Simulation summary

Formula, Space group, System, Theory, Result
Pd-Au compound Pd3Au, I4/mmm, "-2.25% biaxial strain in (100), no Poisson relaxation", EAM (force field), lowest q = 0 optical phonon frequency ν_opt (minus sign if imaginary) 126.2 cm⁻¹
Sn2AsTe, R-3m, -, PBEsol, lowest q = 0 optical phonon frequency ν_opt (minus sign if imaginary) 59.45 cm⁻¹; ρph(300 K) in the ab plane 23.70 micro-ohm cm; c-axis electron-phonon resistivity at 300 K 30.75 micro-ohm cm; λe-ph 0.996; mean free path le of conduction electrons at 300 K 4.179 nm
LiCdPTe4, I-4, -, r2SCAN, lowest q = 0 optical phonon frequency ν_opt (minus sign if imaginary) 27.52 cm⁻¹
laitakarite (Bi4Se3), R-3m, -, GFN1-xTB (tight binding), lowest q = 0 optical phonon frequency ν_opt (minus sign if imaginary) 25.85 cm⁻¹
Cu3As (copper arsenide), Pm-3m, -, r2SCAN, lowest q = 0 optical phonon frequency ν_opt (minus sign if imaginary) -97.38 cm⁻¹
Sc5AuS8, F-43m, -, PET-OMAD-S+D3(BJ) (machine-learned potential), lowest q = 0 optical phonon frequency ν_opt (minus sign if imaginary) 55.40 cm⁻¹; isotropic average of the lattice thermal conductivity tensor at 300 K 0.886 W/m·K; Tr(κL)/3 at 300 K with zero isotopic mass variance 0.887 W/m·K
K3Sc3Se2STe3, Cm, -0.8% uniaxial strain along [100], PBEsol, lowest q = 0 optical phonon frequency ν_opt (minus sign if imaginary) 80.30 cm⁻¹
Ti-V-W compound TiVW2, Cmmm, -, HSE06, lowest q = 0 optical phonon frequency ν_opt (minus sign if imaginary) 82.28 cm⁻¹
Hf-Pd-Al compound HfPdAl2, P4/mmm, keeping the HfPdGa2 lattice, PBEsol, lowest q = 0 optical phonon frequency ν_opt (minus sign if imaginary) 115.1 cm⁻¹; ρph(300 K) in the ab plane 12.20 micro-ohm cm; c-axis electron-phonon resistivity at 300 K 14.17 micro-ohm cm; λe-ph 0.308; mean free path le of conduction electrons at 300 K 9.934 nm
alpha′-Ag3In, -, +5.4% shear deformation between [110] and [001], PBEsol, lowest q = 0 optical phonon frequency ν_opt (minus sign if imaginary) 91.80 cm⁻¹
CsLiPdO2 (cesium lithium palladium oxide), C2/m, -, PBEsol, lowest q = 0 optical phonon frequency ν_opt (minus sign if imaginary) -28.64 cm⁻¹
Ta-Ru compound Ta5Ru, Cmmm, uniaxial strain ∥ [100]: +1.5%, PET-OMat-S (machine-learned potential), lowest q = 0 optical phonon frequency ν_opt (minus sign if imaginary) 98.26 cm⁻¹
Mg2Zn2SnPbO8, C2/m, -, r2SCAN, lowest q = 0 optical phonon frequency ν_opt (minus sign if imaginary) 84.62 cm⁻¹
TiSi4C5, Cm, -, PET-OMat-S (machine-learned potential), lowest q = 0 optical phonon frequency ν_opt (minus sign if imaginary) 142.3 cm⁻¹
TiAuIn, F-43m, -, PBEsol, lowest q = 0 optical phonon frequency ν_opt (minus sign if imaginary) 167.4 cm⁻¹; birefringence (ne − no) 0.000
GaAl3P3Sb, Cm, uniaxial strain ∥ [010]: -1%, PET-OMat-S (machine-learned potential), lowest q = 0 optical phonon frequency ν_opt (minus sign if imaginary) 59.01 cm⁻¹